First-principles data

Q: What does r2SCAN+rVV10 give for PdGeS3 (C2/m, No. 12) (at 600 kelvin)?
A: The v_median of heat carriers along the axis of smallest κ is 1.1 km s⁻¹ and the median τ of heat-carrying phonons along the direction of lowest κ is 12 ps.

Q: What does r2SCAN+rVV10 give for BN (P-6m2) (at 600 K)?
A: The median speed of heat-carrying phonons along the highest-κ direction is 9.8 km s⁻¹ and the median lifetime of heat-carrying phonons along the direction of highest thermal conductivity is 2.6 ps.

Task: estimate the r2SCAN+rVV10 result for MnTe2S6 (C2/m, No. 12) (at 300 kelvin).
Answer: median speed of heat-carrying phonons along the highest-κ direction 2.6 km s⁻¹ and median lifetime of heat-carrying phonons along the direction of highest thermal conductivity 6.5 ps

Task: estimate the DFT-r2SCAN result for Sr2Cu3O4Br2 (I4/mmm, No. 139) (at 600 kelvin).
Answer: v_median of heat carriers along the axis of smallest κ 1.7 km s⁻¹ and median τ of heat-carrying phonons along the direction of lowest κ 11 ps

Q: What does DFT-r2SCAN give for La2NTeF (I-4m2, No. 119) (at 300 kelvin)?
A: The median speed of heat-carrying phonons along the highest-κ direction is 1.6 km s⁻¹ and the median lifetime of heat-carrying phonons along the direction of highest thermal conductivity is 7.0 ps.

Task: estimate the r2SCAN+rVV10 result for ZrSeS (P2_1/m, No. 11) (at 600 kelvin).
Answer: median speed of heat-carrying phonons along the highest-κ direction 2.5 km s⁻¹ and median lifetime of heat-carrying phonons along the direction of highest thermal conductivity 7.5 ps

Q: What does r2SCAN+rVV10 give for YBiTe3 (P2_1/m, No. 11) (at 600 kelvin)?
A: The v_median of heat carriers along the axis of smallest κ is 0.94 km s⁻¹ and the median τ of heat-carrying phonons along the direction of lowest κ is 22 ps.

Q: What does r2SCAN+rVV10 give for BaCaZnP2 (Cmc2_1, No. 36) (at 600 kelvin)?
A: The v_median of heat carriers along the axis of smallest κ is 1.8 km s⁻¹ and the median τ of heat-carrying phonons along the direction of lowest κ is 12 ps.

Task: estimate the r2SCAN+U result for BaMn(PO4)2 (C2/m, No. 12) (at 300 kelvin).
Answer: median speed of heat-carrying phonons along the highest-κ direction 2.3 km s⁻¹ and median lifetime of heat-carrying phonons along the direction of highest thermal conductivity 1.3 ps

Task: estimate the r2SCAN+rVV10 result for W3MoSe2S6 (P3m1) (at 300 K).
Answer: v_median of heat carriers along the axis of smallest κ 1.4 km s⁻¹ and median τ of heat-carrying phonons along the direction of lowest κ 180 ps

Task: estimate the DFT-r2SCAN result for CaPdSeO6 (P312, No. 149) (at 600 kelvin).
Answer: median speed of heat-carrying phonons along the highest-κ direction 2.9 km s⁻¹ and median lifetime of heat-carrying phonons along the direction of highest thermal conductivity 5.2 ps

Q: What does r2SCAN+U+rVV10 give for titanium oxybromide (Pmmn, No. 59) (at 600 kelvin)?
A: The v_median of heat carriers along the axis of smallest κ is 1.6 km s⁻¹ and the median τ of heat-carrying phonons along the direction of lowest κ is 27 ps.

Q: What does DFT-r2SCAN give for SrMo2O4(AsO4)2 (P2_1/c, No. 14) (at 300 kelvin)?
A: The median speed of heat-carrying phonons along the highest-κ direction is 1.6 km s⁻¹ and the median lifetime of heat-carrying phonons along the direction of highest thermal conductivity is 2.2 ps.

Task: estimate the DFT-r2SCAN result for SrTiSi2O7 (Cmcm) (at 300 K).
Answer: v_median of heat carriers along the axis of smallest κ 2.7 km s⁻¹ and median τ of heat-carrying phonons along the direction of lowest κ 5.1 ps

Task: estimate the r2SCAN+rVV10 result for PtSeS (P2_1/m, No. 11) (at 300 kelvin).
Answer: median speed of heat-carrying phonons along the highest-κ direction 2.2 km s⁻¹ and median lifetime of heat-carrying phonons along the direction of highest thermal conductivity 36 ps

Task: estimate the r2SCAN+rVV10 result for ScSbSe3 (P21/m) (at 600 K).
Answer: v_median of heat carriers along the axis of smallest κ 1.4 km s⁻¹ and median τ of heat-carrying phonons along the direction of lowest κ 54 ps